First-principles data

hexagonal Ba2Ag2AsP (No. 187)
functional: HSE06
computed lowest direct bandgap: 0.803 eV
hole conductivity effective mass (directional harmonic mean): 0.116 m_0
polycrystalline shear modulus in the Voigt-Reuss-Hill approximation: 33.49 GPa
Young's modulus E in the Hill approximation: 82.34 GPa
elastic stiffness c11: 113.6 GPa
elastic stiffness c12: 34.07 GPa